Calculated properties

Calculations on Al3RhRu2 [Cmmm] with r²SCAN yield a mean Bader basin volume (Ru) of 21.8 Å³, a mean Bader basin volume (Rh) of 20.9 Å³ and a mean Bader basin volume (Al) of 5.0 Å³.

Calculations on As4Ca2Li4Th [Immm] with r²SCAN yield a distance to the next valence band of 0.42 eV.

Calculations on NaCo(CO3)2 [R-3] with r2SCAN+U yield an energy above hull of 0.0 meV/atom and a density of 3.46 g/cm³.

With r2SCAN+U, we obtain for CoCr3O24P6 [P1] an electrons per atom (filled shells, O 2p) of 4.9 and a band centre from the Fermi level (filled shells, O 2p) of -3.26 eV.